LiCl (P63/mmc) by GGA-PBEsol -> unit-cell edge length a 3.537 angstrom, c-axis lattice parameter 5.971 angstrom
ordered Hf0.5Ti0.5Br3 (No. 162) by r²SCAN+D3(BJ) -> unit-cell edge length a 6.672 angstrom, c-axis lattice parameter 6.157 angstrom
AgAl5 (No. 123), substitutional Sn on the Al site (site 1 of 3), 1 in 20 by r²SCAN -> unit-cell edge length a 2.901 angstrom, c-axis lattice parameter 11.82 angstrom, doped-site bond distance d_avg, averaged over the 12 nearest neighbours 2.923 angstrom, change in average atomic volume 2.517 %
Y2ScAlN4 (No. 82), substitutional Ge on the Al site, 1 in 4 by r²SCAN -> unit-cell edge length a 4.995 angstrom, c-axis lattice parameter 9.679 angstrom, doped-site bond distance d_avg, averaged over the 4 nearest neighbours 1.906 angstrom, change in average atomic volume 0.447 %
NiAu2Zn3 (No. 123) by r²SCAN -> unit-cell edge length a 3.007 angstrom, c-axis lattice parameter 9.465 angstrom, density 12.59 g/cm^3, ⟨dNN⟩ 2.611 angstrom, minimum nearest-neighbour distance 2.497 angstrom
Y2IrRh (Fm-3m), Au substituting for Ir, 1 in 8 by r²SCAN -> unit-cell edge length a 6.852 angstrom, doped-site bond distance d_avg, averaged over the 8 nearest neighbours 3.021 angstrom, change in average atomic volume 0.919 %
In2Ga3As2Sb3 (No. 8), substitutional Te on the As site (next to 4 Ga), 1 in 6 by r²SCAN -> unit-cell edge length a 14.43 angstrom, unit cell dimension b 4.386 angstrom, c-axis lattice parameter 10.66 angstrom, doped-site bond distance d_avg, averaged over the 4 nearest neighbours 2.768 angstrom, change in average atomic volume 2.819 %
TiSi3C4 (No. 38), substitutional Hf on the Ti site, 1 in 6 by r²SCAN -> unit-cell edge length a 3.139 angstrom, unit cell dimension b 6.338 angstrom, c-axis lattice parameter 8.955 angstrom, doped-site bond distance d_avg, averaged over the 4 nearest neighbours 2.096 angstrom, change in average atomic volume 0.989 %